Simulation summary

| Crystal | Symmetry | Functional | E_f [eV/atom] |
|---|---|---|---|
| Si₃Ge₂Sn | P3m1 | PET-OMAD-S (machine-learned potential) | 0.08 |